Compound, Space group, System, Theory, Remark, Result, measured
strontium triarsenide (SrAs₃), "C2/m, No. 12", -, DFT-r2SCAN, -, enthalpy of formation -0.71 eV per atom, -
NaAgSe, Cmme, on the lattice of NaAgS, DFT-HSE06, -, theoretical bandgap 2.94 eV, -
La₆AsPSe₄, "C2/m, No. 12", -, DFT-r2SCAN, -, lowest optical phonon frequency at Γ (imaginary shown as negative) 77.94 cm^-1, -
beta-bismuth tetratitanate, -, "under uniaxial strain of +1% in the [010] direction, other dimensions fixed", r²SCAN+SOC, -, theoretical bandgap 2.52 eV, "unstrained Bi2Ti4O11 (monoclinic, C2/c): optical gap = 3.24 eV (powder, UV-Vis diffuse reflectance)"
Ge₂AlTaO₆, "Pmm2, No. 25", -, DFT-HSE06, -, enthalpy of formation -2.10 eV per atom, -
Pt₃Cu, "I4/mmm, No. 139", -, DFT-r2SCAN, without LO-TO splitting, ω_max(Γ) 200 cm^-1, -
lithium tetraselenophosphate (Li₃PSe₄), "P-43m, No. 215", -, LAK, -, theoretical minimum direct energy gap 2.585 eV, -
HfSnS₂Se₂, "Pm, No. 6", -, rVV10, -, volume 25.3 A^3/atom, -
LiAg₃I₄, "I-42m, No. 121", -, DFT-PBEsol, -, mean clamped-ion dielectric constant 4.791; isotropically averaged refractive index n(λ → ∞) 2.189; birefringence n_∥ − n_⊥ relative to the optic axis -0.001, -
LiZn₂AlO₄, "I-42m, No. 121", -, DFT (LDA), -, theoretical bandgap 2.48 eV, -
BeCuAgSiS4, I-4, -, DFT-r2SCAN, -, mean clamped-ion dielectric constant 6.237; isotropically averaged refractive index n(λ → ∞) 2.497, -
Co₂Ir, "P-6m2, No. 187", lattice fixed to that of Ru₂Ir, PET-OMat-S (machine-learned potential), -, lowest optical phonon frequency at Γ (imaginary shown as negative) 48.82 cm^-1, -
Be₃Zn₃Te₄Se₂, "P1, No. 1", -, MACE-MPA-0 (machine-learned potential), -, bulk elastic modulus 59 GPa, -
CuHg₂GaTe₄, "Cm, No. 8", -, DFT-r2SCAN, -, mean distance between the gallium site and the 4 closest atoms 2.705 Å, -
Mg3BN3, P4/mmm, -, DFT-PBEsol, -, modulus of rigidity (Hill average) 53.26 GPa; Hill-averaged Young's modulus 139.1 GPa; elastic tensor component C11 278.6 GPa; elastic tensor component C12 22.27 GPa; elastic tensor component C13 51.81 GPa, -
K₄H₃Br, "Pmmm, No. 47", -, DFT (LDA), -, volume 24.6 A^3/atom, -